- short-circuited Pt/o-Hf0.5Zr0.5O2/Pt heterostructure (polar Pca2_1 phase, all layers (111)-oriented), 6 cation planes thick, ordered alloy, fcc Pt strained to fit the film, abrupt single-domain model, polarization counted from cubic fluorite, with Si in place of all the outermost cations at its top interface, polarized away from the top interface, at the interface that the polarization points toward: r²SCAN+rVV10 (remark: not checked against measurements; an electrode reconstructed; the film became distorted at an interface) N_contacts/A for O(film)–Pt(electrode) 6.6 per nm², shortest O(film)–Pt(electrode) distance 2.06 angstrom, interatomic distance averaged over O(film)···Pt(electrode) contacts 2.13 angstrom, N_contacts/A for Zr(film)–Pt(electrode) 13.3 per nm², shortest Zr(film)–Pt(electrode) distance 2.89 angstrom, interatomic distance averaged over Zr(film)···Pt(electrode) contacts 3.29 angstrom